DFT results

- the gas-phase reaction Al(NMe2)3 → AlH(NMe2)2 + MeN=CH2: PBE0-D3(BJ) (remark: not checked against measurements) 298 K reaction enthalpy 175.9 kJ mol⁻¹, ΔS(298 K, 1 bar) for the reaction 184 J/(mol K)